Calculated properties

* Mn3Fe (space group P4/mmm, tetragonal): r²SCAN hyperbolic spectral bandwidth Δ(ħω) 0.00 eV, mean imaginary part of the interband dielectric function from 800 to 2500 nm 30